formula  space group  system  theory  result
gadolinium copper oxide (Gd₂CuO₄)  I4/mmm  uniaxial strain ε = -2.4% along [100]  r2SCAN meta-GGA  density of states within about 0.2 eV of the Fermi level 0.097 states/eV per atom; spin polarisation near the Fermi level -4.92 %; largest spin moment on one atom 6.745 μB
tungsten molybdenum nitride (W₅MoN₆)  P3m1  (0001) plane strained biaxially by -2%  MACE-MPA-0 (machine-learned potential)  volume 11.7 Å³ per atom
Hf4VSSe9  P3m1  -  vdW-DF2  calculated band gap 0.00 eV
Cu₂TiSe₂Te  Imm2  -  SCAN+rVV10  hole mass (harmonic mean over directions) 0.667 m_e